First-principles data

| compound | space group | functional | remark | result |
|---|---|---|---|---|
| rhombohedral In₃Al₂P₄Sb | R3m, no. 160 | r2SCAN+rVV10 | doubtful: the gap is so narrow that the bands may be crossed or inverted | computed band gap 0.09 eV |
| monoclinic CdAlSiN₃ | P2₁, no. 4 | SevenNet-l3i5 (machine-learned potential) | - | volume 11.6 Å³/atom |